{"formula": "CFN", "sg": "Pmmn, No. 59", "xc": "r2SCAN+D3(BJ)", "remark": "without LO-TO splitting", "ω_max(Γ) [1/cm]": 2371}
{"formula": "HgCdSeTe", "sg": "R3m", "case": "on the lattice of HgZnSeTe", "xc": "LDA", "remark": "without LO-TO splitting", "ω_max(Γ) [1/cm]": 219}